With vdW-DF2, we obtain for EtOH adsorbed on bare NiAl(110) (adsorbed without dissociation, 1.08/nm²) a shortest bond from adsorbate O to surface Al of 2.07 Å.

With r²SCAN+rVV10, we obtain for CO2 adsorbed on amorphous Al2O3 with 7.2 F per nm² (coverage 0.90 per nm², intact) (remark: one small patch, and a learned potential made the glass; the surface is metastable, as it has a lower form) a shortest bond from adsorbate O to surface Al of 2.10 Å and a largest change in C-O bond length on adsorption of 0.017 Å.